Calculated properties

second intermediate in the aqueous cleavage of the In-O bond of In(OH)2(H2O)-OSi(OH)3 (a cluster model of a silicate of In) by HF with H3O⁺, 3 further explicit waters, etchant at 1 mol/L, its parts already together, a path on which the metal first binds the new group; at this point: with the bond whole and a new group other than water on the metal
functional: ωB97M-V/SMD//B3LYP-D4
In–O(leaving group) Wiberg bond index: 0.27
intrinsic atomic orbital (IAO) charge on the In center: 1.64 e
leaving-oxygen IAO charge: -0.88 e
WBI of the newly formed In–F bond: 0.40